DD-PBE0 on HSE06 geometries run on diamond cubic silicon (Fd-3m), substitutional indium adjacent to a native silicon interstitial, charge 0, spin 1/2, about Cs symmetry, nucleus: Si with 3 Si at 2.34 to 2.35 Å and 1 In at 2.59 Å, 2.94 Å from the atom with the most spin (remark: probably depends on the cell's size) finished: ∫(ρ↑ − ρ↓) dV over the atom's Voronoi cell = 0.032 electrons